Computed values

formula & space group & method & magnetic moment [μ_B/atom] \\
\hline
Sr2Zn3In5 & Ibam & r2SCAN meta-GGA & 0.0 \\
copper arsenide Cu19As2 & P-3 & r2SCAN meta-GGA & 0.0 \\
lanthanum cobalt silicide LaCoSi3 & I4mm & r2SCAN meta-GGA & 0.0 \\
Pt6ZnAl intermetallic & P4/mmm & r2SCAN meta-GGA & 0.0 \\